Computed values

PBEsol predicts that Au3TaSSe3 in R3m has an elastic Debye temperature of 168.5 K.
r2SCAN predicts that In2MgO6Zn2 in R3m, No. 160 (remark: without LO-TO splitting) has a highest zone-center phonon of 705 cm-1.
vdW-DF3-opt2 predicts that BaCa2Mg in Fm-3m, No. 225 (remark: without LO-TO splitting) has a highest zone-center phonon of 146 cm-1.
optPBE-vdW predicts that LiPt2Ru in P4/mmm, No. 123 has a computed band gap of 0.0 eV.